Calculated properties

HISS+SOC gives the (0 0 1) face of monoclinic CsAgTeS3 [P21/c] (8.2 Å film) an IP of 5.94 eV.
DFT (r2SCAN) predicts that the (0 1 0) face of monoclinic LaMoO4 [C2/c] (17.2 Å film) has an IP of 3.57 eV.
hybrid DFT (HSE06) predicts that the (1 0 0) face of tetragonal Mg2AgAlS4 [I-42m] (14.2 Å film) has an IP of 6.93 eV.
hybrid DFT (HSE06) gives the (0 1 0) face of monoclinic MgCdZn2Se4 [Cm] (6.2 Å film) an IP of 6.32 eV.